DFT-r2SCAN predicts that a neutral Hg vacancy defect in Cd2HgSe3 (P21) (24-atom cell, chemical potentials of the pure elements) has an E_form of 2.61 eV.

optB88-vdW predicts that a neutral Rh-on-La antisite defect in La2Rh3Al (R-3m) (24-atom cell, chemical potentials of the pure elements) (remark: doubtful: it includes the strain energy of another functional's geometry) has an E_form of 1.36 eV.

DFT-r2SCAN gives neutral interstitial Os in RuOsTe4 (P2/m) (24-atom cell, chemical potentials of the pure elements) an E_form of 3.28 eV.

rev-vdW-DF2 predicts that a neutral Mg vacancy (7-fold site) in Mg4PdAg2 (R-3m) (28-atom cell, from the pure elements) (remark: doubtful: it includes the strain energy of another functional's geometry) has an E_form of 1.71 eV.

DFT-PBEsol predicts that a neutral Co-on-Ir antisite defect in IrCo2Ni2Al5 (P4mm) (40-atom cell, chemical potentials of the pure elements) has an E_form of 0.65 eV.

HSE06+D3(BJ) gives a neutral Ca interstitial in CaBiBS4 (P-1) (28-atom cell, from the pure elements) (remark: doubtful: it includes the strain energy of another functional's geometry) an E_form of -2.17 eV.

DFT-HSE06 gives a neutral Nb vacancy (site 1 of 2) in Nb3V2N5 (P-6m2) (40-atom cell, from the pure elements) (remark: doubtful: it includes the strain energy of another functional's geometry) an E_form of 4.66 eV.

DFT-r2SCAN gives a neutral Ti vacancy defect in K2TiWN4 (I-4) (40-atom cell, chemical potentials of the pure elements) an E_form of 12.22 eV.